Calculated properties

Task: estimate the DFT (PBE) result for ordered Ta0.5Nb0.5C (P-6m2).
Answer: formation energy -0.47 eV/atom